When BaPtGaSn2 in I4mm is calculated with PBEsol+SOC, the density of states within about 0.4 eV of the Fermi level is 0.362 states/eV per atom.
When a (101̄0)-oriented surface of La₃In₂Ga in No. 164 (14.1 Å film) is calculated with r2SCAN+SOC, the density of states within about 0.2 eV of the Fermi level is 0.565 states/eV per atom.
We ran MACE-MPA-0 (machine-learned potential) on a (112̄0)-oriented surface of RuNi in No. 156 (5.2 Å film) and found that its surface energy is 2.58 J/m².
We ran DFT (LDA) on Mo₆RhPb in No. 200 and found that its density of states within about 0.4 eV of the Fermi level is 0.855 states/eV per atom.
When the (10-10) surface of ScCoGe in P-62m (5.5 Å film) is calculated with HSE12s, the density of states within about 0.2 eV of the Fermi level is 0.455 states/eV per atom, the spin polarisation near the Fermi level is -16.67 % and the largest spin moment on one atom is 1.987 μB.
When the (010) surface of Ag2SiTe3 in Imm2 (6.5 Å film) is calculated with DFT-PBEsol, the work function is 4.75 eV.
When a Fe-on-Co substitution (Fe_Co) in Heusler MnCo₂Sn (1 in 16) is calculated with DFT-PBEsol, the density of states within about 0.4 eV of the Fermi level is 0.523 states/eV per atom, the net spin moment of the cell is 39.27 μB and the largest spin moment on one atom is 3.140 μB.
We ran DFT-PBEsol on an In-on-Co substitution (In_Co) in TaCo₂ in No. 227 (1 in 16) and found that its substitution energy is 1.62 eV.
We ran HISS on a (101̄0)-oriented surface of CoPt₅ in No. 189 (4.1 Å film) and found that its density of states within about 0.2 eV of the Fermi level is 0.439 states/eV per atom, its spin polarisation near the Fermi level is -27.52 % and its largest spin moment on one atom is 2.653 μB.
We ran PET-OMat-S (machine-learned potential) on La₂Pt₂Si₃Ge in No. 38 and found that its volume is 20.1 Å³ per atom.
When a (110)-oriented surface of Pd₄AgO₈ in No. 12 (15.6 Å film) is calculated with AM05 (remark: doubtful: it includes the strain energy of another functional's geometry), the surface energy is 0.93 J/m².
We ran hybrid DFT (HSE06) on a neutral Cu vacancy (V_Cu) in CsCu₄S₃ in No. 123 (32-atom cell) and found that its density of states within about 0.4 eV of the Fermi level is 0.388 states/eV per atom.
When the (110) surface of Mn4Fe2PtNi3 in P4mm (6.0 Å film) is calculated with DFT (r2SCAN), the calculated band gap is 0.00 eV.
We ran DFT (r2SCAN) on the (100) surface of Sr2In2O5 in C2/m (4.8 Å film) and found that its surface energy is 0.66 J/m².
When a (110)-oriented surface of ScPtSn in No. 216 (4.5 Å film) is calculated with DFT (r2SCAN), the work function is 4.05 eV.
We ran v2-sregTM on a (010)-oriented surface of ZrTiPt₂Si₂ in No. 26 (7.4 Å film) and found that its work function is 3.98 eV.
When an Ir-on-Co substitution (Ir_Co) in TiCo in No. 221 (1 in 16) is calculated with DFT-PBEsol, the lattice constant a is 2.952 Å, the mean distance from the doped site to its 8 nearest neighbours is 2.608 Å and the change in volume per atom is 1.163 %.
We ran PET-OMat-S (machine-learned potential) on CuPt4Pd3 in Fmmm and found that its volume is 15.0 Å³ per atom.
We ran PET-OMat-S (machine-learned potential) on Ti6CrMnIr4 in Amm2 and found that its shear modulus (Hill average) is 95.74 GPa, its Young's modulus (Hill average) is 248.7 GPa, its highest zone-centre vibration of the computed cell is 367.3 cm⁻¹, its energy of mixing from Ti6CrMn5 and Ti6CrIr5 in the Cmmm structure is -73.32 meV/atom, its Poisson's ratio (Hill average) is 0.299 and its longitudinal speed of sound in a polycrystal is 5.482 km/s.
We ran hybrid DFT (HSE06) on a neutral Pt vacancy in MoPt2 in Cmcm (36-atom cell, Pt-rich) (remark: doubtful: it includes the strain energy of another functional's geometry) and found that its formation energy is 2.68 eV.
When a Pd-on-Pt substitution (Pd_Pt) in Pt₂AgSe₄ in No. 141 (1 in 8) is calculated with hybrid DFT (HSE06) (remark: doubtful: this method may have relaxed the cell to another structure than the given one), the substitution energy is -0.05 eV.
When a (010)-oriented surface of Cs₂Al₂P₂S in No. 12 (5.9 Å film) is calculated with DFT-PBEsol, the surface energy is 0.51 J/m².
When a (010)-oriented surface of CeCoC₂ in No. 9 (5.2 Å film) is calculated with HISS, the calculated band gap is 0.71 eV.
When a B-on-Si substitution (B_Si) in InSiTe₃ in No. 162 (1 in 6) is calculated with HSE06+D3(BJ) (remark: doubtful: it includes the strain energy of another functional's geometry), the substitution energy is 1.21 eV.